Computed values

| compound | space group | theory | formation energy [eV/atom] |
|---|---|---|---|
| Y₁₂Ni₆Pb | Im-3 | r2SCAN+rVV10 | -0.36 |
| Sr16V12O39 | P1 | r2SCAN+U | -2.97 |
| Zr2CuGe2 | C2/m | DFT (r2SCAN) | -0.72 |
| Nb₄GaC₃ | P6₃/mmc | DFT (r2SCAN) | -0.66 |
| Nd₂AlGe₂As₄ | C2/m | DFT (r2SCAN) | -0.52 |
| PdSn₇W₈O₃₂ | C2 | DFT (r2SCAN) | -1.96 |
| GdTaSi | P4/nmm | DFT (r2SCAN) | -0.66 |
| Ta₃AlN | Cmcm | DFT (r2SCAN) | -0.69 |
| Sr₆CaSn(BO₃)₆ | R-3 | DFT (r2SCAN) | -2.96 |
| DyNi₂B₂C | I4/mmm | DFT (r2SCAN) | -0.57 |
| LaCu₇O₁₂ | Im-3 | hybrid DFT (HSE06) | -0.74 |
| Pd₈SnSe₁₅O₄₀ | P1 | HSE06+D3 | -0.65 |
| CrOF | Pmmn | DFT (r2SCAN) | -2.69 |
| Pt₆Cu₅In | C2/m | DFT (r2SCAN) | -0.23 |
| Ta₂Nb₂C₃ | C2/m | DFT (r2SCAN) | -0.69 |
| Ca16NiSi7O32 | Cm | DFT (r2SCAN) | -3.18 |